First-principles data

## NiSb₂O₄ in P4₂/mbc, (210) slab
r2SCAN+U results
surface energy: 0.50 J/m²

## NaCuHf₂Se₅ in Cmcm, (010) slab
r2SCAN+rVV10 results
surface energy: 0.29 J/m²

## Cr3RhN in Pm-3m, (110) surface
GGA-PBEsol results
surface energy: 2.74 J/m²

## Hg3Cd8TcTe12 in P1, (10-1) surface
r2SCAN+rVV10 results
surface energy: 0.34 J/m²

## La₃Mn₂Sb₃O₁₄ in R3̄m, (213̄1) slab
r2SCAN+U results
remark: may be polar
surface energy: 1.15 J/m²

## V6CoSi in Pm-3, (111) surface
r²SCAN results
surface energy: 2.74 J/m²

## NaLiBi₂ in P4/mmm, (111) slab
r²SCAN results
surface energy: 0.30 J/m²

## HfVTc in Imma, (101) slab
r²SCAN results
surface energy: 3.02 J/m²

## L21 Pd₂HfGa, (211) slab
r²SCAN results
surface energy: 1.72 J/m²

## ZrB₁₂ in Fm3̄m, (210) slab
r²SCAN results
surface energy: 2.88 J/m²

## Dy5Zn3 in I4/mcm, (213) surface
r²SCAN results
remark: perhaps lowered by a distortion
surface energy: 1.15 J/m²

## W₁₅InB₁₆ in C2, (110) slab
r²SCAN results
surface energy: 2.22 J/m²